First-principles data

PET-MAD-S 1.6 (machine-learned potential) predicts that SiSb₃ (R3̄m, no. 166) has a compression modulus of 31 GPa.
DFT-r2SCAN predicts that 1T''-niobium ditelluride ((010) plane strained biaxially by +4.5%, remaining dimensions unchanged) has a ⟨d_NN⟩ of 2.766 Å, a shortest Te nearest-neighbour distance of 2.697 Å and a distance from Te to its farthest first-shell neighbor of 3.029 Å.